Calculated properties

| Compound | Space group | System | Method | Remark | Result | expt. |
|---|---|---|---|---|---|---|
| FeSO4(100) surface | Pmn21, No. 31 | 8.9 Å thick film | PBEsol | not the ground state; doubtful: the result may have an error that comes from the set-up or the analysis | maximum site-projected spin moment 3.447 μ_B | - |
| hexagonal diamond Si | P63/mmc | Li substituting for Si, 1 in 48 | r²SCAN | - | unit-cell parameter a 3.829 Å; c-axis length 6.376 Å; mean distance between the dopant and its 4 nearest neighbours 2.471 Å; change in cell volume per atom 0.422 % | - |
| Sn3Ge2 | R3m | - | PBEsol | - | volume per atom 30 Å^3/atom | - |
| Au2Ag(001) surface | I4/mmm, No. 139 | 12.3 Å thick film | LDA | doubtful: it includes the strain energy of another functional's geometry | specific surface energy 1.3 J/m² | - |
| V2RhC | P63/mmc, No. 194 | - | PBEsol | - | N(E) within ~0.4 eV of E_F 0.750 states/eV per atom | - |
| Sr4SnO6 | R-3c | In substituting for Sn, 1 in 4 | HSE06 | doubtful: it includes the strain energy of another functional's geometry | energy of substitution 3.0 eV | - |
| Eu2CN2Cl2 | C2/m | (010) surface, 10.3 Å film | PBEsol | - | maximum site-projected spin moment 6.762 μ_B | - |
| Ag4Sn | I4/m | (101) surface, 10.6 Å film | vdW-DF3-opt2 | doubtful: it includes the strain energy of another functional's geometry | specific surface energy 1.0 J/m² | - |
| Ca4Ru2CoIrSn8 | Cm | - | r²SCAN | - | N(E) within ~0.4 eV of E_F 0.481 states/eV per atom; mixing enthalpy with respect to Amm2 Ca2RuIrSn4 and Amm2 Ca2RuCoSn4 0.035 meV atom⁻¹ | - |
| Ba3Pt7Sn2 | C2/m | neutral Ba vacancy (20-fold site), 36-atom cell | r²SCAN | - | N(E) within ~0.4 eV of E_F 0.387 states/eV per atom | - |
| Mg2Hg6SeSTe6 | Pm | - | HSEsol | - | computed bandgap 0.3 eV | - |
| MgC5P2H16O9Cl2 | P-1, No. 2 | neutral C vacancy (site 3 of 5), 70-atom simulation cell | r2SCAN+D3(BJ) | doubtful: the result may have an error that comes from the set-up or the analysis | average nearest-neighbor outward relaxation at the defect site -0.898 Å | - |
| CoPtPdCu | P4mm, No. 99 | Fe replacing Cu, substitution level 1/8 | r2SCAN+rVV10 | - | N(E) within ~0.4 eV of E_F 0.671 states/eV per atom; spin polarization near the Fermi level -53.07 %; cell spin magnetic moment 24.66 μ_B; maximum site-projected spin moment 3.482 μ_B | - |
| HfTaSi | - | (100) film, about 11 Å thick (on the ordered crystal's own axes), with Nb for the outermost Ta | BEEF-vdW | - | work function 4.3 eV | - |
| Ag2CdSnS4 | Pm | neutral Ag interstitial, 32-atom cell | r²SCAN | - | computed E_LUMO − E_HOMO 0.000 eV | - |
| BaLaAu4 | - | (11-20) film, about 7 Å thick (on the ordered crystal's own axes), with Cu for the outermost Au | AM05 | - | work function 2.4 eV | - |
| chalcopyrite CdSnP2 | - | Ni replacing Sn, substitution level 1/8 | r²SCAN | - | computed largest eigenvalue gap in the neighborhood of the Fermi level 0.438 eV; computed E_LUMO − E_HOMO 0.000 eV | undoped CdSnP2 (chalcopyrite, I-42d): band gap 1.17 eV (298 K, direct) |
| Ba2AgCu(010) surface | P21/m, No. 11 | 4.6 Å thick film | PBEsol | doubtful | N(E) within ~0.2 eV of E_F 0.435 states/eV per atom | - |
| NiAs-type AlP | P63/mmc | neutral P vacancy, 48-atom cell | v2-sregTM | - | N(E) within ~0.4 eV of E_F 0.125 states/eV per atom | - |
| PtNi5Ga2 | I4/mmm | Co substituting for Pt, 1 in 4 | PBEsol+DMFT | - | maximum long-time d-shell magnetic moment in the paramagnetic phase 1.058 μ_B; max. instantaneous d moment 1.631 μ_B | - |
| Al2Se5 | C2/m, No. 12 | - | r2SCAN+D3(BJ) | - | electron effective mass 0.29 m_0 | - |
| ZrNiGe | Pnma | (001) surface, 3.6 Å film | HSE06 | - | N(E) within ~0.2 eV of E_F 0.595 states/eV per atom | - |
| D022 TaAl3 | I4/mmm, No. 139 | - | HSE12s | - | N(E) within ~0.4 eV of E_F 0.133 states/eV per atom | - |
| V3Mo2(11-20) surface | R-3m, No. 166 | 6.3 Å thick film | MS-B86bl | doubtful: it includes the strain energy of another functional's geometry | specific surface energy 3.0 J/m² | - |